Calculated properties

When scandium iridium oxide (Sc6IrO12) [R-3, No. 148] is calculated with MACE-MPA-0+D3(BJ) (machine-learned potential), the B0 is 161 GPa.

We ran GGA-PBEsol on Sc2ZrAl5 [I4/mmm] and found that its cell volume per atom is 17.8 A^3/atom.

When the (110) face of titanium platinum gallium antimonide (Ti2Pt2GaSb) [I-42d, No. 122] (10.7 Å film) is calculated with rev-vdW-DF2, the vacuum work function is 4.42 eV.

We ran r²SCAN+SOC on TiNb5 [Cmmm] and found that its N(E) within ~0.2 eV of EF is 1.464 states/eV per atom.